[rVV10] VSn2S4Se2 (C2/m): average V-site bond length (6 nearest neighbors) = 2.492 angstrom
[r2SCAN+rVV10] V2TeSe6 (#12): average V-site bond length (6 nearest neighbors) = 2.533 angstrom
[DFT-PBEsol] Pt2VTeSe5 (#8): average V-site bond length (6 nearest neighbors) = 2.527 angstrom
[DFT-PBEsol] VSn3S6Se2 (#5): average V-site bond length (6 nearest neighbors) = 2.431 angstrom
[r2SCAN+D3(BJ)] VZrS2Se2 (#12): average V-site bond length (6 nearest neighbors) = 2.460 angstrom
[rev-vdW-DF2] VPt2S3Se3 (#8): average V-site bond length (6 nearest neighbors) = 2.441 angstrom
[DFT (r2SCAN)] Sc2VNiO6 (#14): average V-site bond length (6 nearest neighbors) = 1.932 angstrom
[DFT (r2SCAN)] VZr5C6 (C2/m): average V-site bond length (6 nearest neighbors) = 2.239 angstrom
[r2SCAN+rVV10] VSn2S2Se4 (#12): average V-site bond length (6 nearest neighbors) = 2.556 angstrom
[r2SCAN+D3(BJ)] VW2S6 (#8): average V-site bond length (6 nearest neighbors) = 2.349 angstrom
[r2SCAN+rVV10] V4S2Te3Se3 (#6): average V-site bond length (6 nearest neighbors) = 2.542 angstrom
[DFT (r2SCAN)] B-vanadium pentoxide: average V-site bond length (6 nearest neighbors) = 1.907 angstrom